- aqueous-phase hydrolysis of the Si-O linkage by H3O⁺ in the Si(OSiH3)(OH)2-OSiH3 cluster representing SiO2, 3 further explicit waters, etchant at 1 mol/L, associative path: ωB97M-V/SMD//B3LYP-D4 (remark: this method missed its lab check; probably too high, as the hydronium must stay beside the bond) ΔG‡(25 °C, largest rise from reactants or any earlier minimum) 86.8 kJ mol⁻¹, log10 of the Eyring rate constant per bond (s⁻¹) at 25 °C and 1 M etchant -2.4, log_10 of the second-order transition-state theory rate constant per bond in M⁻¹ s⁻¹ (25 °C, dilute limit) -2.4
- parkerite-type Rh3Bi2S2, r2SCAN structure, axes c < b < a: LAK average Fermi velocity 4.21 ×10⁵ m/s
- Cu at the (10-11)[1-210] symmetric tilt boundary in hexagonal close-packed Ru, substituting for Ru, 7.6 solute atoms per nm²: LAK + Landauer transport (remark: the same calculation in r2SCAN missed its lab check on pure metals' clean boundaries; may not be converged) impurity-induced excess boundary resistance (resistance × area) 0.122 fΩ m², ASR (area-specific resistance) 0.410 fΩ m², electron reflection coefficient R (mean) 40.0 %, area-normalised Landauer conductance, G/A 0.9756 ×10¹⁵ S/m²
- bare Cu(111) surface, reaction C5H9O2* + H2O → tBuCOOH + OH* at a full inhibitor layer of pivalic acid (bound by tBuCOOH → C5H9O2* + ½ H2; 3.4 per nm²), 1.48 nm² cell: r2SCAN+rVV10 partial charge of the reacting H atom at the transition state from Bader analysis 0.65 e
- methylated amorphous SiO2 as a model for SiOCH, with 2.8 Si–CH3 nm⁻² and 1.4 OH nm⁻², reaction C3H9Si* + H2O → C3H10OSi + H* at a full inhibitor layer of (dimethylamino)trimethylsilane (bound by SiMe3(NMe2) + H* → SiC3H9* + C2H7N; 0.7 per nm²), 1.45 nm² cell: r2SCAN+rVV10 (remark: one patch of a glass that a learned potential made; the slab may have a lower form) dTS(Si–O) of the bond formed in the reaction 1.88 Å, dTS(H–O) of the bond formed in the reaction 1.60 Å, dTS(O–H) of the bond cleaved in the reaction 1.01 Å, dTS(Si–O) of the bond cleaved in the reaction 2.08 Å, lower limit on the imaginary-mode wavenumber at the TS 228 cm-1, zero-point correction to the activation energy measured from the separated reactants 0.10 eV
- amorphous Al2O3 surface with an OH density of 7.2 nm⁻², dichlorodimethylsilane adsorbed, 1.11 nm² cell: transition-state theory on rev-vdW-DF2//r2SCAN+rVV10 (remark: not checked against measurements; one patch of a glass that a learned potential made; the slab has a lower form) activation energy of non-dissociative desorption at 250 °C (Arrhenius) 0.70 eV, log10 of the molecular desorption rate constant in s⁻¹ at 150 °C 9.5, log10 of the molecular desorption rate constant in s⁻¹ at 250 °C 11.1, log10 of the molecular desorption rate constant in s⁻¹ at 350 °C 12.1, log10 of the molecular desorption rate constant in s⁻¹ at 450 °C 12.9
- amorphous 2:1:1 indium-gallium-zinc oxide, In atom (neighbours O at 2.02, 2.13, 2.16, 2.18 and 2.20 Å; H at 2.09 Å; nearest metal Zn at 2.88 Å; 2.09 Å from the defect) at an O vacancy holding two H (charge +1; as two H on metals; the missing O was bonded to 1 In, 1 Ga and 1 Zn; nearest metals Zn at 1.7 Å, Ga at 2.0 Å, In at 2.3 Å, Ga at 2.8 Å and Zn at 3.6 Å): r2SCAN meta-GGA (remark: a learned potential made the glass; the structure isn't a minimum in HSE06; this form is never the stable one in HSE06) s-channel spin population in the atom's projector augmented-wave sphere -0.002 electrons, np↑ − np↓ within the atomic PAW sphere 0.001 electrons, on-site d spin population (PAW sphere) 0.007 electrons
- ZrCp(NMe2)3 adsorbed on Ir(111), with a quarter layer of O in fcc hollows (2×2), coverage 0.98 per nm², intact: r2SCAN+rVV10 shortest bond from adsorbate Zr to surface O 2.29 Å, shortest bond from adsorbate H to surface Ir 1.72 Å, maximum adsorption-induced C–H bond length change 0.187 Å, maximum adsorption-induced Zr–N bond length change 0.164 Å, maximum adsorption-induced C–N bond length change -0.096 Å
- gaseous AlMe3(OMe2), name: (dimethyl ether)trimethylaluminium: ωB97M-V without VV10//ωB97X-D3(BJ) (remark: not checked against measurements) mean electronic polarisability at zero frequency 14.5 Å³
- wurtzite GaN (P6_3mc), Mg_Ga–Sc_Ga center, charge -1, Cs symmetry, local vibrational mode: the highest of 3, in a phonon gap: r2SCAN meta-GGA (remark: its lab check passed, but had no case like this) ²⁴Mg → ²⁶Mg isotope shift of the harmonic frequency (defect Mg atom substituted) -5.8 cm-1
- amorphous In-Ga-Zn oxide (In:Ga:Zn = 2:3:1), O atom (of a hydroxyl; neighbours In at 2.18 Å (which has 6 O), In at 2.35 Å (6 O), In at 2.36 Å (6 O); H at 0.974 Å; 0.97 Å from the defect) at interstitial H (charge +1; as a hydroxyl; nearest metals In at 2.7 Å, In at 2.8 Å, In at 2.9 Å, In at 2.9 Å and In at 3.0 Å): r2SCAN meta-GGA (remark: such values missed their lab check; a learned potential made the glass) nuclear quadrupole coupling constant C_Q of ¹⁷O -5.91 MHz, electric-field-gradient (EFG) asymmetry η 0.83
- short-circuited Ru(0001)/Hf0.5Zr0.5O2(111)/Ru(0001) capacitor with a polar Pca2_1 film, 6 cation planes thick, ordered alloy, at -2% biaxial strain, hcp Ru strained to fit the film, abrupt single-domain model, polarization counted from cubic fluorite: PBEsol with a finer k-mesh on r2SCAN+rVV10 geometries (remark: the same calculation in HSE06 missed its lab check) electron barrier height for polarization directed away from the interface 1.55 eV, Φn (P pointing toward the interface) 1.75 eV, Schottky barrier for holes ΦBp (P away from the contact) 2.52 eV, hole injection barrier at the electrode to which the polarization points 2.31 eV
- interstitial molecular O2 in amorphous In-Ga-Zn-O with In:Ga:Zn of 1:4:1, at a site beside a void where it rests at charge 0 as a triplet O2 molecule, with O bonded to Zn at 2.37 Å, and O bonded to Zn at 2.50 Å: DD-PBE0 (remark: a learned potential made the glass; not checked against measurements, and a related check on crystals missed; one site in one model) effective correlation energy U 0.71 eV
- c-BP, Zr_B, charge +1, Zr relaxed off the site, no free-carrier scattering, 1e20 defects/cm³: HSE06 (partly with r2SCAN force constants) + T-matrix and Boltzmann transport (remark: the same calculation in r2SCAN missed its lab check on dopants that give free carriers; from a small supercell, whose images affect the defect strongly) mean phonon-defect scattering rate τ⁻¹ at a frequency of 1.5 THz 0.43 ns⁻¹, mean phonon-defect scattering rate τ⁻¹ at a frequency of 2 THz 1.6 ns⁻¹, mean phonon-defect scattering rate τ⁻¹ at a frequency of 3 THz 18 ns⁻¹, mean phonon-defect scattering rate τ⁻¹ at a frequency of 4 THz 480 ns⁻¹, mean phonon-defect scattering rate τ⁻¹ at a frequency of 6 THz 130 ns⁻¹, mean phonon-defect scattering rate τ⁻¹ at a frequency of 8 THz 170 ns⁻¹
- a-InGaZnO4 at a low density of 4.75 g/cm³, O atom (neighbours Ga at 1.83 Å (which has 3 O), Zn at 1.99 Å (3 O), In at 2.13 Å (5 O); 2.75 Å from the defect) at an O vacancy holding one H (charge -1; as H on metal; the missing O was bonded to 1 In, 2 Ga and 1 Zn; nearest metals Ga at 1.9 Å, Ga at 2.2 Å, In at 2.3 Å, Ga at 2.9 Å and Zn at 3.0 Å): HSE06 ΔSCF on r2SCAN geometries (remark: not checked against measurements; a learned potential made the glass; metals trap two of the electrons, and in HSE06 such forms are almost never as stable as charge +1; without the cell's charged background, about 0.2 eV higher per unit of positive charge) XPS chemical shift ΔEb of the O 1s level relative to its mean in the defect-free film -0.63 eV
- gas-phase reaction GaCl2(NiPr2) → GaHCl2 + iPrN=CMe2: PBE0-D3(BJ) (remark: not checked against measurements) reaction enthalpy change, ΔH_rxn (298 K) 110.6 kJ mol⁻¹, molar reaction entropy Δ_rS_m at 298 K and 1 bar 194 J/(mol K)
- reaction Cu(Cp)* + H* → Cu* + CpH* on Al-terminated θ-CuAl2(001): harmonic transition-state theory on rev-vdW-DF2 (remark: this method missed its lab check on barriers; the saddle is only one stage's, and another may be higher; DFT didn't follow the whole path) log10 k_fwd (s⁻¹ per site, unit coverages) at 200 °C 3.9, log10 k_fwd (s⁻¹ per site, unit coverages) at 300 °C 5.4, log10 k_fwd (s⁻¹ per site, unit coverages) at 400 °C 6.4
- tetragonal La7Ni16 (I-42m), r2SCAN structure: r2SCAN+SOC + Boltzmann transport with a constant mean free path (remark: the same calculation in r2SCAN missed its lab check) ordinary low-field Hall coefficient RH for B ∥ a at 295 K (negative for electrons) 4.28 ×10⁻¹⁰ m³/C, 295 K low-field ordinary Hall coefficient (B along c, electrons negative, holes positive) 3.46 ×10⁻¹⁰ m³/C, direction-averaged ordinary low-field Hall coefficient RH at 295 K (negative for electrons) 4.00 ×10⁻¹⁰ m³/C
- Lu-doped wurtzite AlN with Lu on 16.7% of cation sites, (0001) film at -3% biaxial strain, one quasi-random Al40Lu8N48 cell, single domain: GGA-PBEsol (remark: the same calculation in r2SCAN+rVV10 missed its lab check) piezoelectric modulus d33,f of a laterally clamped film along the surface normal 3.43 pm/V
- perovskite polymorph of KNbO3, (001) film at 0% biaxial strain, space group R3m: r2SCAN+rVV10 (remark: not checked against measurements) average bond length dav of K 2.828 Å, shortest K bond length 2.753 Å, effective number of neighbours coordinating potassium 11.8, maximum atomic displacement of K relative to its ideal position 0.10 Å, average bond length dav of Nb 1.969 Å, shortest Nb bond length 1.898 Å
- gaseous ZnMe(OtBu), name: (tert-butoxo)(methyl)zinc: r2SCAN-D4//ωB97X-D3(BJ) (remark: not checked against measurements) vertical IE 8.85 eV, adiabatic ionisation potential (AIP) 8.49 eV
- clean TiN (100) facet, reaction [C4H9S]* + Mo(PhEt)2 → [C4H9S]Mo(PhEt)* + PhEt (Mo(PhEt)2 = bis(ethylbenzene)molybdenum) at a full inhibitor layer of butanethiol (bound by BuSH → C4H9S* + ½ H2; 5.6 per nm²), 1.78 nm² cell, gas at 10 Pa: transition-state theory on r2SCAN+rVV10 (remark: not checked against measurements; a structure isn't fully relaxed; from a constrained structure, not a true saddle; its electronic state is in doubt; the final products' energy is unknown; the reference layer relaxed to a lower form; with estimated vibrations) log10 of the net rate per site in s⁻¹ at 150 °C, for this reaction in the absence of competing ones -66.0, log10 of the net rate per site in s⁻¹ at 250 °C, for this reaction in the absence of competing ones -53.7, log10 of the net rate per site in s⁻¹ at 350 °C, for this reaction in the absence of competing ones -45.3
- zincblende CdS, Ga_Cd: r2SCAN meta-GGA Q_Bader(Ga), q = +1 1.35 e
- gas-phase reaction SeCl2 + NH3 → SeCl(NH2) + HCl: ωB97M(2)//PBE0-D3(BJ) (remark: not checked against measurements) reaction enthalpy change, ΔH_rxn (298 K) -1.6 kJ mol⁻¹